Simulation summary

Q: What does HSE06 give for the F_{O}–F_{i} complex in InGaZnO4 [#10] (Ga and Zn ordered in rows, charge +1, spin 1/2, on the O site with 2 Ga and 2 Zn at a mean 1.99 Å, about C1 symmetry, nucleus: In with 6 O at 2.16 to 2.23 Å, 5.15 Å from the atom with the most spin) (remark: the isotropic part lacks core polarization)?
A: The A(¹¹⁵In) principal value (smallest in magnitude) is -8.45 MHz, the principal ¹¹⁵In hyperfine coupling constant of intermediate magnitude is -8.82 MHz and the principal ¹¹⁵In hyperfine coupling constant of largest magnitude is -9.22 MHz.

Q: What does r2SCAN give for an O atom (bonded to 3 In at 2.06 to 2.21 Å) in amorphous form of In2O3 (defect-free, quenched sample 4) (remark: such values missed their lab check; a learned potential made the glass)?
A: The ¹⁷O quadrupolar coupling constant C_Q is 4.69 MHz and the EFG asymmetry parameter η is 0.10.

Task: estimate the ωB97M-V/SMD//B3LYP-D4 result for the reaction between H3PO4 and Si(OH)2(OSiH3)(CH2SiH3) in aqueous solution giving Si(OH)2(CH2SiH3)(OP(O)(OH)2) and SiH3(OH) (undissociated molecules at 1 mol/L in pure water, no explicit solvent) (remark: checked against only a few measurements).
Answer: Gibbs free energy of reaction at 25 °C 6.9 kJ mol⁻¹ and reaction electronic energy 2.8 kJ mol⁻¹

Task: estimate the HSE06 result for N occupying the oxygen site in a-Ga2O3 (at an O site originally bonded to Ga at 1.86 Å, Ga at 1.94 Å, Ga at 2.05 Å, Ga at 2.08 Å) (remark: a learned potential made the glass; not checked against measurements, and a related check on crystals missed; one site in one model).
Answer: ε(−/+) − Ev 2.25 eV

Q: What does r2SCAN+rVV10 give for monoclinic (P21/c) HfO2 with uncompensated vacancies on 3.12% of the O sites (clamped to the polar phase's (111) plane at 0% biaxial strain, in its own lowest orientation, Hf32O62 cell) (remark: the monoclinic phase is strongly distorted)?
A: The average Bader charge per Hf atom is 2.65 e and the average Bader charge per O atom is -1.37 e.

Task: estimate the optB88-vdW//r2SCAN+rVV10 result for a full inhibitor layer of (dimethylamino)trimethylsilane (bound by SiMe3(NMe2) + H* → SiC3H9* + C2H7N) on hydroxylated (0001) surface of hexagonal La2O3 with 10.0 OH groups per nm² (1.20 nm² cell, 2.5 molecules per nm²) (remark: r2SCAN+rVV10 missed its lab check on layers' densities and losses; the slab has a lower form; this layer may not form).
Answer: mean ΔEr per molecule -1.21 eV and reaction energy of putting back the most weakly held molecule -1.27 eV

Task: estimate the r2SCAN + T-matrix and Boltzmann transport result for the Fe_{Si} defect in beta-Si3N4 [#176] (charge -1, 5 unpaired electrons, no free-carrier scattering, 1e20 defects/cm³, averaged over directions) (remark: this method missed its lab check on dopants that give free carriers; the defect's scattering is probably a little low; leaves out scattering by the defect's spin or reorientation; this method makes the pure crystal's conductivity far too high).
Answer: defect-induced thermal resistivity at room temperature 5.7 m K/kW

Task: estimate the DD-PBE0 on HSE06 geometries result for the H_{i}–H_{i} complex in 4H-SiC (4H polytype, charge -1, spin 1/2, about C1 symmetry) (remark: this charge is never the stable one).
Answer: combined contribution of all carbon atoms to the net spin magnetisation 0.36 electrons, combined contribution of all hydrogen atoms to the net spin magnetisation 0.45 electrons and combined contribution of all silicon atoms to the net spin magnetisation 0.19 electrons

Task: estimate the r2SCAN on r2SCAN+rVV10 geometries result for a surface Ru atom (bonded to H and 9 Ru; level with the adsorbate-free surface's top heavy atom; one of 3 alike) beside reacted W(NtBu)2(NMe2)2 (split into C10H24N3W (on Ru) and C2H6N (on Ru)) on uncovered (0001) face of ruthenium (coverage 0.63 per nm²) (remark: other products may be lower).
Answer: Ru Bader charge (ground state) -0.01 e and Bader atomic charge q(Ru) in the core-hole final state, hole charge counted -0.28 e

Task: estimate the PBEsol ΔSCF on r2SCAN+rVV10 geometries result for a surface Ga atom (bonded to 4 N; 0.8 Å below the surface's top heavy atom; one of 6 alike) of bare GaN(10-10) (remark: its lab check passed, but had no case like this).
Answer: ΔBE(Ga 2p3/2) vs. the substrate peak -0.31 eV

Task: estimate the r2SCAN result for BaCuP [#194] (r2SCAN structure).
Answer: Sharvin conductance per unit area through the (0001) plane 0.0490 ×10¹⁵ S/m², Sharvin conductance per unit area through the (10-10) plane 0.0788 ×10¹⁵ S/m², Sharvin conductance per unit area through the (11-20) plane 0.0789 ×10¹⁵ S/m² and Sharvin conductance per unit area through the (10-11) plane 0.0762 ×10¹⁵ S/m²

Task: estimate the r2SCAN+rVV10 result for a slab model of the tetragonal Hf0.5Zr0.5O2 (101) surface (P42/nmc, free-standing, 2 cation layers) (indexed on a 3.6 × 3.6 × 5.2 Å cell, Hf and Zr in alternate planes, in-plane lattice relaxed, with areas as cut, bare) (remark: not checked against measurements; the film left that phase as it relaxed, and what it became depends on the search; the k-mesh can miss a band edge).
Answer: ionization energy averaged over both surfaces 7.79 eV, Eea averaged over the two sides 3.10 eV and calculated band-gap energy (counting any surface states) 4.69 eV